## tetragonal In4PN2Sb (P-4m2)
PBEsol results
lowest optical-branch frequency at the BZ center (negative for an imaginary mode): 31.25 cm-1

## V2WRh (P4/mmm)
rSCAN results
remark: doubtful
mean magnitude of the group velocity on the Fermi surface: 2.454 10⁵ m/s

## trigonal SnMo4S3Se7 (P3m1)
rVV10 results
density of states within about 0.4 eV of the Fermi energy: 0.657 states/eV per atom
Voigt–Reuss–Hill shear modulus: 25.88 GPa
Hill-averaged Young's modulus: 65.03 GPa
elastic modulus C11: 123.1 GPa
elastic modulus C12: 21.31 GPa
elastic modulus C13: 23.78 GPa

## trigonal Ta2WSiC4 (P3m1), -0.8% isotropic strain within the (0001) plane
MACE-MPA-0 (machine-learned potential) results
lowest optical-branch frequency at the BZ center (negative for an imaginary mode): 44.45 cm-1

## YCuSSe (Cmm2)
r²SCAN+SOC results
cell volume per atom: 21.9 Å3/atom

## rhombohedral CdLa2SiO6 (R-3)
PBEsol results
lowest optical-branch frequency at the BZ center (negative for an imaginary mode): 91.45 cm-1

## D03 Fe3Ga
PBEsol results
lowest optical-branch frequency at the BZ center (negative for an imaginary mode): 212.1 cm-1

## orthorhombic K2Ag2TiSe4 (C222)
r2SCAN results
cell length a: 6.130 Å
b lattice parameter: 13.49 Å
c lattice constant: 6.093 Å
mass per unit volume: 4.334 g cm⁻³
average nearest-neighbor distance: 2.703 Å

## rhombohedral MgIn2SiO6 (R-3)
PBEsol results
cell volume per atom: 10.3 Å3/atom

## tetragonal ordered Ga0.2Al0.8N (I4/m), +1% uniaxial strain parallel to [001]
PET-OMAD-S (machine-learned potential) results
average κL at 300 K: 23.13 W m⁻¹ K⁻¹
lattice thermal conductivity perpendicular to the c axis at 300 K: 22.31 W m⁻¹ K⁻¹
c-axis phonon thermal conductivity κph at T = 300 K: 24.78 W m⁻¹ K⁻¹
lattice thermal conductivity (κxx + κyy + κzz)/3 at 300 K with one isotope per element: 23.28 W m⁻¹ K⁻¹

## rhombohedral LiInSeTe (R3m)
PET-OMat-S (machine-learned potential) results
cell volume per atom: 30.9 Å3/atom

## trigonal PbGe5 (P3m1)
PBEsol results
density of states within about 0.2 eV of the Fermi energy: 0.127 states/eV per atom
Voigt–Reuss–Hill shear modulus: 28.85 GPa
Hill-averaged Young's modulus: 73.70 GPa
elastic modulus C11: 94.98 GPa
elastic modulus C12: 34.55 GPa
elastic modulus C13: 34.30 GPa

## trigonal ordered PtS1.5Te0.5 (P3m1)
rev-vdW-DF2 results
remark: without LO-TO splitting
highest phonon wavenumber at q = 0 (without LO–TO splitting): 328 cm-1

## hexagonal Ta2GeC (P63/mmc)
WC results
cell volume per atom: 14.1 Å3/atom

## tetragonal YPt3Ge (P4mm)
PET-MAD-S 1.6 (machine-learned potential) results
cell volume per atom: 18.7 Å3/atom

## triclinic SrPb3Ga4O10 (P1)
SevenNet-0 (machine-learned potential) results
lowest optical-branch frequency at the BZ center (negative for an imaginary mode): 39.03 cm-1